Computed values

[r2SCAN-D4//ωB97X-D3(BJ)] gas-phase dissociative ionization e⁻ + NbMe5 → NbMe4⁺ + CH3 + 2 e⁻ (remark: not checked against measurements): thermochemical threshold energy at 0 K = 7.83 eV